DFT results

Calculations on the Ag_Bi defect (site 2 of 3) in nevskite (BiSe) (substitution level 1/18) with r²SCAN+D3(BJ) yield a calculated energy gap between occupied and unoccupied states of 0.000 eV.
Calculations on the (100) surface plane of GaAl₄As₂Sb₃ [I4̄m2, no. 119] (t_film = 8.4 Å) with hybrid DFT (HSE06) yield a mean nearest-neighbor separation of 2.546 Å, a vertical distance between the film's topmost and bottommost nuclei of 7.303 Å and a separation of the closest pair of atoms of 2.431 Å.
With DFT (LDA), we obtain for Sn₄TeSe₃ [Pm3̄m, no. 221] (remark: doubtful: differences from other cells or methods may come from unequal k-meshes, smearings or other settings) a highest Γ-point phonon frequency of the simulation cell of 124.2 1/cm.
With vdW-DF3-opt2, we obtain for the In_Ag defect in AgGa₂Se₄ [P4̄2m, no. 111] (substitution level 1/4) (remark: doubtful: it includes the strain energy of another functional's geometry) a substitution energy of -1.6 eV.
Calculations on Sr2Al3Sn [R-3m] with DFT (r2SCAN) yield a lattice constant a of 5.803 Å and a c of 15.26 Å.
With r²SCAN+D3(BJ)-ATM+SOC, we obtain for Ag8In3 [C2/m] a density of states N(E) averaged over approximately E_F ± 0.4 eV of 0.265 states/eV per atom.
With DFT (PBEsol), we obtain for the (112̄0) surface plane of Y₄RuCu₂Zn [R3̄m, no. 166] (t_film = 12.2 Å) a density of states N(E) averaged over approximately E_F ± 0.2 eV of 0.730 states/eV per atom.
With DFT (r2SCAN), we obtain for the Ag_Au defect (4-fold site) in Ca₂PdAu₃Ga₄ [C222, no. 21] (substitution level 1/9) a density of states N(E) averaged over approximately E_F ± 0.4 eV of 0.396 states/eV per atom.
With hybrid DFT (HSE06), we obtain for the (100) surface plane of Ca₃PdZn₈ [C2/m, no. 12] (t_film = 13.1 Å) (remark: doubtful: it includes the strain energy of another functional's geometry) a surface energy γ of 0.8 J/m2.
Calculations on As substituting for S (next to 2 Mo and 1 W) in a sheet of WMoS2Se2 (1 in 12) with DFT (PBEsol) yield a calculated widest band gap in the vicinity of the Fermi level of 1.573 eV and a calculated energy gap between occupied and unoccupied states of 0.000 eV.
Calculations on the (111) surface plane of USi₃ [Pm3̄m, no. 221] (t_film = 11.5 Å) with HSEsol yield a density of states N(E) averaged over approximately E_F ± 0.2 eV of 0.580 states/eV per atom.
Calculations on the V_Y× defect in YSc₂N₃ [P3̄m1, no. 164] (24-atom supercell, elemental reference states) with PET-MAD-S 1.6 (machine-learned potential) yield a ΔE_f of 8.2 eV.